Computed values

Mn2AlC in P63/mmc
functional: r2SCAN
largest on-site spin moment (sphere-integrated): 2.34 Bohr magnetons
mean spin-splitting energy over the uppermost 1 eV of the occupied bands: 0.033 eV
average spin splitting in the lowest 1 eV of unoccupied states: 0.016 eV
largest transport spin polarization: 0.0 %
energy of the most stable non-altermagnetic spin configuration with respect to the most stable altermagnetic one: 18 meV per magnetic atom